Calculated properties

formula	space group	system	functional	result
C7H8O2Te	P-1, #2	uniaxial strain ε = +1.5% along [010]	HSE06+D3	unit cell dimension a 7.881 Å; length of lattice vector b 8.150 Å; cell parameter along the c axis 8.089 Å; density ρ 2.088 g/cm^3; mean NN distance 1.201 Å; shortest O–neighbor distance in the first coordination shell 1.236 Å
TaNbWRu3	P4mm, #99	-	TM	DOS near EF (about ±0.2 eV) 0.967 states/eV per atom
Pd2In	Pnma, #62	-	r2SCAN meta-GGA	V/N 16.6 Å³ per atom
VRe7	P4/mmm, #123	cell parameters taken from VW7	DFT (PBEsol)	B0 274 GPa
GaAl3BP5	R3m	+1% biaxial strain in the (10-10) plane, other dimensions held	HSE06 hybrid DFT	calculated E_gap 1.79 eV
RhNiSi3Ge	P21/m	-	r2SCAN meta-GGA	formation energy -0.35 eV per atom
VMoSiC3	P3m1, #156	-	r2SCAN meta-GGA	density ρ 5.071 g/cm^3; mean NN distance 1.922 Å; unit cell dimension a 3.143 Å; cell parameter along the c axis 16.15 Å; average distance from the V site to its 4 nearest neighbors 1.953 Å
MnRhNiAl	Pmmm, #47	cell parameters taken from MnRhNiGa	HSE06 hybrid DFT	calculated E_gap 0.00 eV
B3N2P	Fmm2	at 2 GPa	PBE0	calculated direct gap Eg,dir 2.040 eV; median of the optical transition energies 7.110 eV
CoPt2Cu	P4/mmm, #123	-	DFT (PBEsol)	DOS near EF (about ±0.2 eV) 0.743 states/eV per atom; mean Fermi speed 4.268 10⁵ m/s; spin polarization P close to the Fermi level -41.84 %; polycrystalline shear modulus in the Voigt-Reuss-Hill approximation 102.8 GPa; Hill-averaged Young's modulus 269.8 GPa; elastic constant C11 425.8 GPa
stillwellite-type SrBPO5	P3_221, #154	-	AM05	calculated E_gap 5.62 eV
In2ZrSe3	P2_1/m, #11	-	rev-vdW-DF2	formation energy -0.85 eV per atom